{"compound": "ordered Sn₀.₂₅Ge₀.₇₅", "space_group": "P-4m2, no. 115", "system": "(110) in-plane biaxial strain of +1%", "method": "PBEsol", "perpendicular strain ε⊥ along the (110) normal [%]": -0.867}
{"compound": "Cu₂YLaSb₄", "space_group": "P4mm, no. 99", "system": "(110) in-plane biaxial strain of -2.4%", "method": "PBEsol", "perpendicular strain ε⊥ along the (110) normal [%]": 1.738}
{"compound": "CuAu-ordered In₀.₅Ga₀.₅Sb", "space_group": "P-4m2, no. 115", "system": "(110) in-plane biaxial strain of -1.5%", "method": "PBE", "perpendicular strain ε⊥ along the (110) normal [%]": 1.452}
{"compound": "ordered Hf₀.₇₅Zr₀.₂₅O₂", "space_group": "P-4m2, no. 115", "system": "(110) in-plane biaxial strain of +1%", "method": "PBE", "perpendicular strain ε⊥ along the (110) normal [%]": -0.395}
{"compound": "TiBa₃O₅", "space_group": "I4/mcm, no. 140", "system": "(110) in-plane biaxial strain of +0.5%", "method": "PBE", "perpendicular strain ε⊥ along the (110) normal [%]": -0.445}
{"compound": "GaPtCu₆", "space_group": "P4/mmm, no. 123", "system": "(110) in-plane biaxial strain of -1%", "method": "PBE", "perpendicular strain ε⊥ along the (110) normal [%]": 1.026}
{"compound": "GaMoAs", "space_group": "I4mm, no. 107", "system": "(110) in-plane biaxial strain of -1.6%", "method": "PBEsol", "perpendicular strain ε⊥ along the (110) normal [%]": 0.609}
{"compound": "TiSnBa₂O₆", "space_group": "P4/mmm, no. 123", "system": "(110) in-plane biaxial strain of -1%", "method": "PBEsol", "perpendicular strain ε⊥ along the (110) normal [%]": 0.629}
{"compound": "RhLaGe₃", "space_group": "I4mm, no. 107", "system": "(110) in-plane biaxial strain of +2.4%", "method": "r²SCAN", "perpendicular strain ε⊥ along the (110) normal [%]": -1.812}
{"compound": "rutile-type IrO₂", "system": "(110) in-plane biaxial strain of -2%", "method": "r²SCAN", "perpendicular strain ε⊥ along the (110) normal [%]": 1.167}
{"compound": "ordered RuGe₀.₅Si₀.₅", "space_group": "P4/mmm, no. 123", "system": "(110) in-plane biaxial strain of +1%", "method": "r²SCAN", "perpendicular strain ε⊥ along the (110) normal [%]": -1.029}
{"compound": "Ru₂WNb₂Ta", "space_group": "P4mm, no. 99", "system": "(110) in-plane biaxial strain of +0.75%", "method": "r²SCAN", "perpendicular strain ε⊥ along the (110) normal [%]": -0.774}
{"compound": "ZrO₂", "space_group": "P4₂/nmc, no. 137", "system": "(110) in-plane biaxial strain of -2%", "method": "PBEsol", "perpendicular strain ε⊥ along the (110) normal [%]": 0.826}
{"compound": "IrLaKO₄", "space_group": "I4mm, no. 107", "system": "(110) in-plane biaxial strain of +0.75%", "method": "PBEsol", "perpendicular strain ε⊥ along the (110) normal [%]": -0.719}
{"compound": "CuNa₃O₃", "space_group": "P4₂/mnm, no. 136", "system": "(110) in-plane biaxial strain of -1.5%", "method": "PBEsol", "perpendicular strain ε⊥ along the (110) normal [%]": 0.868}
{"compound": "ordered Mg₀.₂Cd₀.₈Ag", "space_group": "P4/mmm, no. 123", "system": "(110) in-plane biaxial strain of -1%", "method": "r²SCAN", "perpendicular strain ε⊥ along the (110) normal [%]": 0.746}
{"compound": "Ti₂PbSrO₆", "space_group": "I-42m, no. 121", "system": "(110) in-plane biaxial strain of +2.25%", "method": "PBE", "perpendicular strain ε⊥ along the (110) normal [%]": -1.481}
{"compound": "RuCoGeSi", "space_group": "P4mm, no. 99", "system": "(110) in-plane biaxial strain of -1%", "method": "PBEsol", "perpendicular strain ε⊥ along the (110) normal [%]": 0.636}